Simulation summary

PBEsol predicts that Cs2VF4 (100) [I4/mmm] (10.6 Å thick) (remark: not the ground state) has an IP of 0.6 eV.
PBEsol predicts that TiTa5NiPt [Pmm2] has a DOS within ~0.4 eV of EF of 0.766 states/eV per atom, a Hill-averaged shear modulus GH of 107.6 GPa, an E_VRH of 277.7 GPa, a Γ-point frequency of the computational cell's topmost phonon branch of 346.2 cm-1, a ΔE_mix vs. P-4m2 TiTa5Pt2 and P-4m2 TiTa5Ni2 of 2.795 meV per atom and a ν (Hill average) of 0.291.
WC predicts that the (110) surface of MgRh2Al [P4/mmm] (8.5 Å film) has a work function Φ of 4.3 eV.
PBEsol predicts that Re replacing Al (Re_Al) in 211 MAX phase Nb2AlC (sublattice concentration 1/8) has a DOS within ~0.4 eV of EF of 0.439 states/eV per atom.
BEEF-vdW predicts that ordered Pt3Ge1.5Si0.5 [Amm2] (remark: doubtful: it includes the strain energy of another functional's geometry) has a ΔHf of -0.4 eV per atom.
HSE06 gives Pb3SnSe2Te2 (010) [Cm] (8.8 Å thick) a calculated lowest direct bandgap of 1.449 eV.
OFR2 gives Sr substituting for Ba (site 1 of 2) in Ba3Fe2ZnO9 [P-3m1] (1 in 6) (remark: doubtful: it includes the strain energy of another functional's geometry) a substitutional energy of -0.1 eV.
r²SCAN gives Cr replacing Mn (Cr_Mn) in MnB [Cmcm] (sublattice concentration 1/12) a substitutional energy of 0.3 eV.
r²SCAN predicts that Hf2Zr4TiN7 [Cm] has a DOS within ~0.4 eV of EF of 0.334 states/eV per atom.
r²SCAN predicts that InGa2As3 [C2221] has an average volume per atom of 25 A^3/atom.
sX-LDA predicts that Na2ZrTeO6 (11-20) [R-3] (11.1 Å thick) has a calculated lowest direct bandgap of 3.816 eV.
rVV10 gives Zr3Se4Te2 [C2/m] a DOS within ~0.2 eV of EF of 0.166 states/eV per atom, a Hill-averaged shear modulus GH of 19.46 GPa, an E_VRH of 48.24 GPa and a ν (Hill average) of 0.239.
SevenNet-l3i5 (machine-learned potential) predicts that C substituting for N in Ba2RuZnN [P4/mmm] (1 in 6) has a substitutional energy of 1.0 eV.
PBEsol gives a neutral Ir-on-Zr antisite (Ir_Zr) in ZrIr2Pd [P4/mmm] (32-atom supercell, referenced to the pure elements) an energy of formation of 4.4 eV.
MACE-MPA-0 (machine-learned potential) gives a neutral vacant Ga site (Va_Ga) in GaAlBAs3 [Imm2] (54-atom supercell, referenced to the pure elements) an energy of formation of 1.5 eV.
LDA gives C substituting for N in V3Ga2N [P4132] (25% C) a DOS within ~0.4 eV of EF of 0.634 states/eV per atom.
PBEsol+DMFT predicts that V4CuTe8 [F-43m] has a largest local d moment surviving at long times in the paramagnet of 1.556 Bohr magnetons, a largest instantaneous d-shell magnetic moment of 2.353 Bohr magnetons and a quasiparticle mass renormalisation of 2.996.
PBEsol gives Pd8AuIn2 (010) [Immm] (10.6 Å thick) a γ_surf of 1.6 J/m².
r2SCAN+rVV10 predicts that Ge4Bi3SbS4Te6 [Cm] (remark: doubtful: it includes the strain energy of another functional's geometry) has a ΔE_mix vs. R3m Ge2Bi2S2Te3 and R3m Ge2Sb2S2Te3 of -2.715 meV per atom.
SCAN+rVV10 gives MgCo2B2 (100) [I4/mmm] (5.1 Å thick) a DOS within ~0.2 eV of EF of 0.416 states/eV per atom.
r²SCAN gives TaNbC2 [P4/nmm] a cell parameter a of 3.165 Å, a unit-cell parameter c of 8.926 Å, a mass density of 11.06 g/cm^3, an average nearest-neighbour interatomic distance of 2.217 Å and a minimum atomic pair distance r_min of 2.203 Å.
PBEsol gives Mg3La4Ge [P4/mmm] a bulk modulus of 41 GPa.
Tersoff (force field) gives SiGe7 [Amm2] an average volume per atom of 24 A^3/atom.
LDA predicts that the (010) surface of Ge5Si3C2 [Imm2] (5.4 Å film) (remark: doubtful: it includes the strain energy of another functional's geometry) has a γ_surf of 1.0 J/m².